Relaxed structures from a DFT study of these cases:
- HfCl4 adsorbed on bare RuO2(110)
- the reaction HfCl4 → HfCl3* + Cl* on bare RuO2(110)

They can include metastable forms and reference structures, such as a clean host or a free molecule. Learned potentials proposed many of the starting structures, and made any amorphous part.

A slab (Cl4HfO72Ru36, net moment 8.6 μB), relaxed in r2SCAN+rVV10 with the first 36 atoms held:
113
Lattice="11.253 0 0 -4.1649 10.4539 0 0 0 27.5" pbc="T T F"
O 0 0 6
O 8.683 1.742 6
O 6.114 3.484 6
O 3.544 5.227 6
O 0.975 6.969 6
O -1.594 8.711 6
O 2.367 0.725 7.229
Ru 4.341 0.871 7.229
Ru 9.968 0.871 7.229
O 6.316 1.017 7.229
O -0.202 2.468 7.229
Ru 1.772 2.613 7.229
Ru 7.398 2.613 7.229
O 3.746 2.759 7.229
O 8.481 4.21 7.229
Ru -0.797 4.356 7.229
Ru 4.829 4.356 7.229
O 1.177 4.501 7.229
O 5.911 5.952 7.229
Ru 2.26 6.098 7.229
Ru 7.886 6.098 7.229
O -1.392 6.244 7.229
O 3.342 7.694 7.229
Ru -0.31 7.84 7.229
Ru 5.316 7.84 7.229
O 7.29 7.986 7.229
O 0.773 9.436 7.229
Ru -2.879 9.582 7.229
Ru 2.747 9.582 7.229
O 4.721 9.728 7.229
O 0 0 8.457
O 8.683 1.742 8.457
O 6.114 3.484 8.457
O 3.544 5.227 8.457
O 0.975 6.969 8.457
O -1.594 8.711 8.457
O 4.344 0.877 9.103
O 1.777 2.618 9.103
O -0.797 4.361 9.105
O 7.887 6.104 9.111
O 5.322 7.843 9.111
O 2.752 9.585 9.105
Ru 5.63 0.005 10.324
Ru 3.059 1.745 10.333
Ru 0.491 3.489 10.324
Ru 9.16 5.237 10.34
Ru 4.045 8.705 10.34
Ru 0 0.007 10.399
O 1.978 0.151 10.373
O 6.713 1.601 10.389
Ru 8.687 1.747 10.418
O -0.594 1.896 10.364
O 4.141 3.341 10.383
Ru 6.115 3.49 10.42
O 8.088 3.634 10.378
O 1.573 5.086 10.389
Ru 3.549 5.23 10.421
O 5.522 5.377 10.373
O -0.997 6.825 10.381
Ru 0.978 6.974 10.417
Ru 6.604 6.973 10.355
O 2.953 7.116 10.378
O 7.685 8.568 10.385
Ru -1.588 8.714 10.399
O 0.386 8.861 10.364
O 5.114 10.311 10.381
O 4.35 0.877 11.575
O 1.775 2.622 11.575
O -0.798 4.347 11.56
O 7.877 6.082 11.601
O 5.305 7.826 11.601
O 2.739 9.58 11.56
O -0.015 0.046 12.304
O 6.117 3.504 12.341
O 3.561 5.236 12.341
O -1.547 8.714 12.304
O 8.692 1.77 12.355
O 0.997 6.988 12.354
Ru 4.345 0.88 13.433
Ru 1.779 2.619 13.432
Ru -0.78 4.357 13.41
Ru 2.742 9.599 13.41
O 2.379 0.741 13.521
Ru 7.909 6.115 13.528
O -1.361 6.228 13.51
Ru 5.323 7.867 13.528
O 7.304 8.007 13.483
Ru -2.861 9.61 13.487
O 4.695 9.751 13.509
Ru 9.948 0.879 13.624
O 6.302 1.014 13.618
O -0.184 2.476 13.638
O 3.739 2.748 13.629
O 8.513 4.236 13.616
O 1.18 4.487 13.618
O 5.936 5.988 13.621
O 3.354 7.733 13.614
Ru -0.294 7.825 13.624
O 0.774 9.457 13.638
Ru 7.396 2.641 13.675
Ru 4.846 4.38 13.679
Ru 2.285 6.105 13.674
O 8.662 1.751 14.753
O 6.113 3.504 14.793
O 3.564 5.235 14.792
O 0.99 6.952 14.754
O -1.687 8.666 14.826
O 7.081 10.351 14.826
Cl 8.107 6.321 15.892
Cl 5.439 8.127 15.891
Hf -3.247 9.042 16.136
Cl 2.228 0.514 16.76
Cl 7.664 8.545 18.402

A slab (Cl4HfO72Ru36, net moment 8.6 μB), relaxed in r2SCAN+rVV10 with the first 36 atoms held:
113
Lattice="11.253 0 0 -4.1649 10.4539 0 0 0 27.5" pbc="T T F"
O 0 0 6
O 8.683 1.742 6
O 6.114 3.484 6
O 3.544 5.227 6
O 0.975 6.969 6
O -1.594 8.711 6
O 2.367 0.725 7.229
Ru 4.341 0.871 7.229
Ru 9.968 0.871 7.229
O 6.316 1.017 7.229
O -0.202 2.468 7.229
Ru 1.772 2.613 7.229
Ru 7.398 2.613 7.229
O 3.746 2.759 7.229
O 8.481 4.21 7.229
Ru -0.797 4.356 7.229
Ru 4.829 4.356 7.229
O 1.177 4.501 7.229
O 5.911 5.952 7.229
Ru 2.26 6.098 7.229
Ru 7.886 6.098 7.229
O -1.392 6.244 7.229
O 3.342 7.694 7.229
Ru -0.31 7.84 7.229
Ru 5.316 7.84 7.229
O 7.29 7.986 7.229
O 0.773 9.436 7.229
Ru -2.879 9.582 7.229
Ru 2.747 9.582 7.229
O 4.721 9.728 7.229
O 0 0 8.457
O 8.683 1.742 8.457
O 6.114 3.484 8.457
O 3.544 5.227 8.457
O 0.975 6.969 8.457
O -1.594 8.711 8.457
O 4.337 0.866 9.103
O 1.769 2.606 9.103
O -0.803 4.353 9.105
O 7.881 6.095 9.111
O 5.316 7.834 9.111
O 2.747 9.577 9.105
Ru 3.055 1.739 10.333
Ru 0.484 3.479 10.324
Ru 9.157 5.233 10.34
Ru 4.042 8.701 10.34
Ru 1.458 10.449 10.324
O 1.973 0.143 10.383
O 6.708 1.589 10.364
Ru 8.68 1.737 10.417
O -0.599 1.884 10.389
O 4.136 3.333 10.373
Ru 6.114 3.477 10.399
O 8.087 3.627 10.381
O 1.563 5.077 10.363
Ru 3.537 5.224 10.399
O 5.517 5.37 10.386
O -1.003 6.821 10.378
Ru 0.972 6.964 10.417
Ru 6.598 6.965 10.355
O 2.946 7.113 10.38
O 7.681 8.561 10.373
Ru -1.599 8.708 10.42
O 0.377 8.852 10.388
O 5.114 10.304 10.379
Ru 7.087 10.448 10.42
O 4.339 0.862 11.575
O 1.764 2.607 11.575
O -0.79 4.358 11.56
O 7.898 6.112 11.601
O 5.325 7.856 11.601
O 2.747 9.591 11.56
O 6.129 3.439 12.304
O 3.494 5.225 12.304
O -1.61 8.701 12.341
O 7.086 10.435 12.341
O 8.673 1.715 12.355
O 0.955 6.949 12.353
Ru 4.335 0.865 13.432
Ru 1.769 2.605 13.432
Ru -0.792 4.339 13.41
Ru 2.73 9.582 13.41
O 3.735 2.743 13.521
O 8.508 4.187 13.51
Ru 4.81 4.329 13.487
O 5.898 5.932 13.484
Ru 7.879 6.071 13.528
O 3.311 7.711 13.511
Ru 5.294 7.824 13.527
O 2.375 0.736 13.629
O 6.298 1.008 13.639
O -0.188 2.47 13.618
Ru 7.419 2.605 13.625
O 1.175 4.481 13.64
Ru 2.244 6.114 13.626
O -1.404 6.205 13.615
O 7.267 7.95 13.62
O 0.77 9.451 13.618
O 4.69 9.703 13.615
Ru 9.97 0.844 13.674
Ru -0.335 7.832 13.675
Ru -2.896 9.558 13.677
O 8.704 1.734 14.754
O 6.121 3.588 14.827
O 3.635 5.273 14.827
O 0.961 6.984 14.756
O -1.612 8.703 14.79
O 7.088 10.433 14.79
Cl 7.764 5.812 15.891
Cl 5.097 7.619 15.891
Hf 5.197 4.898 16.136
Cl 3.887 2.973 16.762
Cl 5.538 5.398 18.402

A slab (Cl4HfO72Ru36, net moment 8.6 μB), relaxed in r2SCAN+rVV10 with the first 36 atoms held:
113
Lattice="11.253 0 0 -4.1649 10.4539 0 0 0 27.5" pbc="T T F"
O 0 0 6
O 8.683 1.742 6
O 6.114 3.484 6
O 3.544 5.227 6
O 0.975 6.969 6
O -1.594 8.711 6
O 2.367 0.725 7.229
Ru 4.341 0.871 7.229
Ru 9.968 0.871 7.229
O 6.316 1.017 7.229
O -0.202 2.468 7.229
Ru 1.772 2.613 7.229
Ru 7.398 2.613 7.229
O 3.746 2.759 7.229
O 8.481 4.21 7.229
Ru -0.797 4.356 7.229
Ru 4.829 4.356 7.229
O 1.177 4.501 7.229
O 5.911 5.952 7.229
Ru 2.26 6.098 7.229
Ru 7.886 6.098 7.229
O -1.392 6.244 7.229
O 3.342 7.694 7.229
Ru -0.31 7.84 7.229
Ru 5.316 7.84 7.229
O 7.29 7.986 7.229
O 0.773 9.436 7.229
Ru -2.879 9.582 7.229
Ru 2.747 9.582 7.229
O 4.721 9.728 7.229
O 0 0 8.457
O 8.683 1.742 8.457
O 6.114 3.484 8.457
O 3.544 5.227 8.457
O 0.975 6.969 8.457
O -1.594 8.711 8.457
O 4.347 0.876 9.103
O 1.773 2.619 9.105
O -0.796 4.362 9.111
O 7.891 6.101 9.111
O 5.322 7.843 9.105
O 2.749 9.589 9.103
Ru 5.629 0.003 10.333
Ru 3.061 1.747 10.324
Ru 0.477 3.495 10.34
Ru 6.615 6.963 10.34
Ru 4.035 8.716 10.324
Ru 0.004 0.005 10.417
O 1.976 0.153 10.363
O 6.711 1.599 10.383
Ru 8.685 1.748 10.42
O -0.595 1.892 10.378
O 4.142 3.344 10.389
Ru 6.118 3.488 10.42
O 8.092 3.635 10.373
O 1.573 5.083 10.381
Ru -2.079 5.231 10.355
Ru 3.548 5.232 10.417
O 5.523 5.374 10.378
O -0.998 6.826 10.386
Ru 0.982 6.972 10.399
O 2.956 7.119 10.364
O 7.684 8.569 10.38
Ru -1.595 8.719 10.399
O 0.383 8.863 10.373
O 5.118 10.312 10.389
O 4.345 0.88 11.575
O 1.772 2.605 11.56
O -0.806 4.34 11.601
O 7.874 6.084 11.601
O 5.309 7.837 11.56
O 2.754 9.589 11.575
O 8.687 1.762 12.341
O 6.131 3.495 12.341
O 1.023 6.972 12.304
O -1.611 8.758 12.304
O 0.01 0.027 12.354
O 3.566 5.246 12.354
Ru 4.349 0.878 13.432
Ru 1.789 2.615 13.41
Ru 5.312 7.857 13.41
Ru 2.75 9.591 13.432
Ru -0.774 4.373 13.528
O 1.209 4.486 13.51
Ru 7.893 6.125 13.528
O -1.379 6.265 13.484
Ru -0.291 7.868 13.487
O 7.264 8.009 13.51
O 0.783 9.453 13.521
O 2.386 0.735 13.639
O 6.309 1.006 13.629
O -0.171 2.493 13.615
O 3.749 2.745 13.618
O 8.506 4.246 13.621
O 5.924 5.991 13.615
Ru 2.275 6.082 13.624
O 3.344 7.715 13.639
Ru -2.9 9.591 13.625
O 4.707 9.726 13.618
Ru 9.966 0.898 13.675
Ru 7.416 2.638 13.678
Ru 4.855 4.364 13.674
O 11.233 0.008 14.753
O 8.684 1.762 14.793
O 6.132 3.493 14.79
O 3.56 5.211 14.755
O 0.883 6.924 14.826
O -1.603 8.61 14.827
Cl -0.576 4.577 15.891
Cl 8.01 6.385 15.892
Hf -0.677 7.299 16.136
Cl 0.63 9.226 16.761
Cl -1.016 6.8 18.402

A slab (Cl4HfO72Ru36, net moment 9.6 μB), relaxed in r2SCAN+rVV10 with the first 36 atoms held:
113
Lattice="11.253 0 0 -4.1649 10.4539 0 0 0 27.5" pbc="T T F"
O 0 0 6
O 8.683 1.742 6
O 6.114 3.484 6
O 3.544 5.227 6
O 0.975 6.969 6
O -1.594 8.711 6
O 2.367 0.725 7.229
Ru 4.341 0.871 7.229
Ru 9.968 0.871 7.229
O 6.316 1.017 7.229
O -0.202 2.468 7.229
Ru 1.772 2.613 7.229
Ru 7.398 2.613 7.229
O 3.746 2.759 7.229
O 8.481 4.21 7.229
Ru -0.797 4.356 7.229
Ru 4.829 4.356 7.229
O 1.177 4.501 7.229
O 5.911 5.952 7.229
Ru 2.26 6.098 7.229
Ru 7.886 6.098 7.229
O -1.392 6.244 7.229
O 3.342 7.694 7.229
Ru -0.31 7.84 7.229
Ru 5.316 7.84 7.229
O 7.29 7.986 7.229
O 0.773 9.436 7.229
Ru -2.879 9.582 7.229
Ru 2.747 9.582 7.229
O 4.721 9.728 7.229
O 0 0 8.457
O 8.683 1.742 8.457
O 6.114 3.484 8.457
O 3.544 5.227 8.457
O 0.975 6.969 8.457
O -1.594 8.711 8.457
O 4.345 0.875 9.113
O 1.781 2.611 9.108
O -0.806 4.358 9.107
O 7.883 6.093 9.113
O 5.321 7.833 9.108
O 2.741 9.59 9.108
Ru 0.487 3.484 10.32
Ru 4.031 8.711 10.32
Ru 5.616 0.009 10.353
O 1.981 0.144 10.379
O 6.713 1.594 10.385
Ru 3.07 1.736 10.353
Ru 8.694 1.735 10.399
O -0.586 1.883 10.369
O 4.136 3.341 10.384
Ru 6.114 3.484 10.401
O 8.092 3.628 10.385
O 1.561 5.086 10.369
Ru 3.534 5.234 10.399
Ru 9.158 5.232 10.353
O 5.515 5.375 10.385
O -1.006 6.824 10.379
Ru 0.966 6.974 10.413
Ru 6.611 6.959 10.353
O 2.941 7.121 10.369
O 7.687 8.56 10.379
Ru -1.595 8.711 10.42
O 0.376 8.863 10.379
O 5.122 10.301 10.369
Ru -4.156 10.448 10.413
O 4.329 0.852 11.635
O 1.768 2.608 11.564
O -0.793 4.36 11.563
O 7.899 6.118 11.635
O 5.319 7.846 11.564
O 2.744 9.577 11.564
O 8.744 1.7 12.317
O 6.114 3.484 12.294
O 3.483 5.268 12.317
O 0.946 6.989 12.34
O -1.595 8.711 12.35
O -4.135 10.434 12.34
Ru 1.774 2.618 13.414
Ru -0.8 4.351 13.414
Ru 5.313 7.836 13.415
Ru 2.75 9.586 13.415
O 6.345 1.008 13.512
Ru 7.451 2.578 13.508
O 3.728 2.783 13.511
O 8.499 4.186 13.511
Ru 4.777 4.391 13.508
O 5.883 5.96 13.511
Ru 4.367 0.908 13.558
O -0.178 2.481 13.62
O 1.152 4.488 13.62
Ru 7.861 6.061 13.558
O 3.345 7.722 13.62
O 4.717 9.701 13.62
O 2.389 0.763 13.661
Ru 10.007 0.845 13.681
Ru 2.22 6.124 13.681
O -1.414 6.206 13.661
Ru -0.319 7.846 13.688
O 7.263 7.952 13.661
O 0.799 9.471 13.66
Ru -2.872 9.577 13.688
O 8.73 1.711 14.722
O 6.114 3.484 14.701
O 3.497 5.259 14.722
O 0.955 6.982 14.818
O -1.595 8.711 14.811
O -4.145 10.44 14.817
Cl 4.666 1.354 16.072
Cl 7.559 5.615 16.07
Hf 6.113 3.484 16.616
Cl 7.733 2.386 17.846
Cl 4.497 4.582 17.848

A slab (Cl4HfO72Ru36, net moment 8.9 μB), relaxed in r2SCAN+rVV10 with the first 36 atoms held:
113
Lattice="11.253 0 0 -4.1649 10.4539 0 0 0 27.5" pbc="T T F"
O 0 0 6
O 8.683 1.742 6
O 6.114 3.484 6
O 3.544 5.227 6
O 0.975 6.969 6
O -1.594 8.711 6
O 2.367 0.725 7.229
Ru 4.341 0.871 7.229
Ru 9.968 0.871 7.229
O 6.316 1.017 7.229
O -0.202 2.468 7.229
Ru 1.772 2.613 7.229
Ru 7.398 2.613 7.229
O 3.746 2.759 7.229
O 8.481 4.21 7.229
Ru -0.797 4.356 7.229
Ru 4.829 4.356 7.229
O 1.177 4.501 7.229
O 5.911 5.952 7.229
Ru 2.26 6.098 7.229
Ru 7.886 6.098 7.229
O -1.392 6.244 7.229
O 3.342 7.694 7.229
Ru -0.31 7.84 7.229
Ru 5.316 7.84 7.229
O 7.29 7.986 7.229
O 0.773 9.436 7.229
Ru -2.879 9.582 7.229
Ru 2.747 9.582 7.229
O 4.721 9.728 7.229
O 0 0 8.457
O 8.683 1.742 8.457
O 6.114 3.484 8.457
O 3.544 5.227 8.457
O 0.975 6.969 8.457
O -1.594 8.711 8.457
O 4.34 0.864 9.103
O 1.761 2.615 9.107
O -0.799 4.355 9.115
O 7.898 6.094 9.11
O 5.315 7.84 9.106
O 2.741 9.58 9.105
Ru 3.051 1.74 10.315
Ru 6.614 6.963 10.327
Ru 4.005 8.726 10.339
Ru 1.481 10.435 10.346
O 1.972 0.142 10.384
O 6.709 1.588 10.366
Ru 8.681 1.743 10.407
O -0.598 1.891 10.385
O 4.137 3.335 10.367
Ru 0.476 3.493 10.352
Ru 6.114 3.479 10.402
O 8.088 3.634 10.373
O 1.567 5.079 10.386
Ru -2.078 5.225 10.359
Ru 3.54 5.227 10.4
O 5.522 5.369 10.376
O -0.998 6.818 10.382
Ru 0.973 6.965 10.418
O 2.946 7.115 10.384
O 7.686 8.565 10.381
Ru -1.589 8.705 10.407
O 0.384 8.851 10.389
O 5.106 10.31 10.38
Ru 7.087 10.451 10.412
O 4.34 0.865 11.544
O 5.308 7.844 11.523
O 1.77 2.608 11.572
O -0.797 4.366 11.625
O 7.906 6.105 11.599
O 2.738 9.577 11.632
O 11.242 0.01 12.347
O 8.672 1.757 12.321
O 6.117 3.462 12.315
O 3.539 5.186 12.325
O -1.604 8.682 12.337
O 0.964 6.962 12.35
Ru 4.335 0.873 13.385
Ru 1.768 2.586 13.428
Ru 5.274 7.842 13.358
Ru -0.81 4.322 13.537
O 5.866 5.971 13.497
Ru 7.816 6.091 13.495
Ru -0.296 7.897 13.531
O 7.221 7.991 13.529
O 2.374 0.696 13.621
O 6.28 1.019 13.568
O -0.195 2.469 13.592
Ru 7.397 2.617 13.643
O 3.734 2.715 13.633
O 8.472 4.228 13.578
O 1.181 4.458 13.599
Ru 2.309 6.025 13.581
O 3.34 7.662 13.559
O 0.745 9.474 13.56
Ru -2.941 9.576 13.611
O 4.707 9.705 13.556
Ru 9.935 0.88 13.65
Ru 4.852 4.322 13.661
Ru 2.739 9.585 13.701
O -1.4 6.246 13.767
O 11.199 0.013 14.736
O 8.651 1.747 14.771
O 6.123 3.488 14.786
O 3.609 5.16 14.752
O -1.722 8.572 14.924
O 2.748 9.591 15.404
Cl 1.096 7.053 15.48
Hf -1.456 6.887 15.913
Cl -0.85 4.382 15.986
Cl 7.485 6.189 15.965
Cl -1.15 7.496 18.135

A slab (Cl4HfO72Ru36, net moment 8.6 μB), relaxed in r2SCAN+rVV10 with the first 36 atoms held:
113
Lattice="11.253 0 0 -4.1649 10.4539 0 0 0 27.5" pbc="T T F"
O 0 0 6
O 8.683 1.742 6
O 6.114 3.484 6
O 3.544 5.227 6
O 0.975 6.969 6
O -1.594 8.711 6
O 2.367 0.725 7.229
Ru 4.341 0.871 7.229
Ru 9.968 0.871 7.229
O 6.316 1.017 7.229
O -0.202 2.468 7.229
Ru 1.772 2.613 7.229
Ru 7.398 2.613 7.229
O 3.746 2.759 7.229
O 8.481 4.21 7.229
Ru -0.797 4.356 7.229
Ru 4.829 4.356 7.229
O 1.177 4.501 7.229
O 5.911 5.952 7.229
Ru 2.26 6.098 7.229
Ru 7.886 6.098 7.229
O -1.392 6.244 7.229
O 3.342 7.694 7.229
Ru -0.31 7.84 7.229
Ru 5.316 7.84 7.229
O 7.29 7.986 7.229
O 0.773 9.436 7.229
Ru -2.879 9.582 7.229
Ru 2.747 9.582 7.229
O 4.721 9.728 7.229
O 0 0 8.457
O 8.683 1.742 8.457
O 6.114 3.484 8.457
O 3.544 5.227 8.457
O 0.975 6.969 8.457
O -1.594 8.711 8.457
O 4.347 0.876 9.103
O 1.773 2.619 9.105
O -0.796 4.362 9.111
O 7.892 6.101 9.111
O 5.322 7.843 9.105
O 2.749 9.589 9.103
Ru 5.629 0.003 10.333
Ru 3.061 1.747 10.324
Ru 0.477 3.495 10.34
Ru 6.615 6.963 10.34
Ru 4.035 8.716 10.324
Ru 0.003 0.005 10.417
O 1.976 0.154 10.364
O 6.711 1.599 10.383
Ru 8.685 1.748 10.42
O -0.595 1.892 10.378
O 4.142 3.344 10.389
Ru 6.119 3.488 10.42
O 8.092 3.635 10.373
O 1.573 5.083 10.381
Ru -2.079 5.231 10.355
Ru 3.548 5.232 10.418
O 5.523 5.374 10.378
O -0.998 6.826 10.386
Ru 0.982 6.972 10.399
O 2.956 7.119 10.364
O 7.684 8.569 10.381
Ru -1.595 8.719 10.399
O 0.383 8.863 10.373
O 5.118 10.312 10.389
O 4.345 0.88 11.575
O 1.772 2.605 11.56
O -0.806 4.34 11.601
O 7.874 6.084 11.601
O 5.309 7.837 11.56
O 2.755 9.589 11.575
O 8.687 1.762 12.341
O 6.132 3.494 12.341
O 1.023 6.972 12.304
O -1.611 8.758 12.304
O 0.009 0.028 12.354
O 3.567 5.246 12.354
Ru 4.349 0.877 13.432
Ru 1.789 2.615 13.41
Ru 5.312 7.857 13.41
Ru 2.75 9.591 13.432
Ru -0.774 4.373 13.528
O 1.209 4.486 13.509
Ru 7.894 6.125 13.528
O -1.378 6.265 13.483
Ru -0.291 7.868 13.487
O 7.265 8.01 13.509
O 0.784 9.453 13.52
O 2.386 0.735 13.638
O 6.309 1.006 13.629
O -0.17 2.494 13.616
O 3.749 2.745 13.618
O 8.506 4.246 13.621
O 5.924 5.991 13.616
Ru 2.276 6.082 13.623
O 3.344 7.715 13.638
Ru -2.9 9.592 13.623
O 4.707 9.726 13.618
Ru 9.966 0.899 13.676
Ru 7.416 2.638 13.678
Ru 4.855 4.364 13.675
O 11.231 0.009 14.754
O 8.683 1.763 14.793
O 6.133 3.492 14.792
O 3.561 5.21 14.754
O 0.883 6.925 14.826
O -1.602 8.61 14.826
Cl -0.576 4.578 15.891
Cl 8.011 6.386 15.891
Hf -0.674 7.304 16.136
Cl 0.633 9.232 16.758
Cl -1.012 6.804 18.402
